| formula | space group | functional | remark | result |
|---|---|---|---|---|
| MgAg2SiSe4 | I-42m, #121 | GGA-PBEsol | doubtful | static dielectric constant 10.0 |
| Pt3Ag2 | I4/mmm, #139 | MACE-MPA-0 (machine-learned potential) | - | lowest optical phonon at the zone centre (negative if imaginary) 55.35 cm⁻¹ |